First-principles data

At the HISS level, a (11-20)-oriented film of CrFrSe2 (thickness: approx. 8 Å, indexing: ordered cell, substitution: Cs for outermost Fr) shows a conduction band minimum below the vacuum level of 2.6 eV.

According to HSE06 hybrid DFT, Mo7Ag (C2/m) has an average DOS within approximately ±0.4 eV of the Fermi level of 0.498 states/eV per atom.

According to r2SCAN meta-GGA, a neutral interstitial O atom (O_i) in hexagonal hafnium diboride (hafnium-rich, 24 atoms/cell) (remark: doubtful) has a formation energy E_f of 2.1 eV.

According to r2SCAN meta-GGA, a substitutional In impurity at the Sn site (In_Sn) (3-fold site) in rhombohedral Sn2Ge2STe3 (R3m) (sublattice concentration 1/8) has a calculated largest eigenvalue gap in the neighborhood of the Fermi level of 0.410 eV and a calculated electronic gap between occupied and empty levels of 0.000 eV.

At the v2-sregTM level, orthorhombic AuCuNi5Ir (Immm) shows a calculated bandgap energy of 0.0 eV.

At the SCAN+rVV10 level, a (10-11)-oriented surface of trigonal ULi2N2 (P-3m1) (thickness t = 10.5 Å) shows an average DOS within approximately ±0.2 eV of the Fermi level of 0.744 states/eV per atom, a spin polarization P close to the Fermi level of 99.94 % and a highest spin moment of any atom of 1.927 μ_B.

At the vdW-DF-cx level, a (110)-oriented surface of tetragonal AgZr2Hf (P4/mmm) (thickness t = 11.1 Å) (remark: doubtful: it includes the strain energy of another functional's geometry) shows a surface energy per unit area of 2.0 J m-2.

At the vdW-DF level, a (001)-oriented surface of tetragonal In2Sc4O (I4/mmm) (thickness t = 22.6 Å) (remark: doubtful) shows a work function φ of 3.1 eV.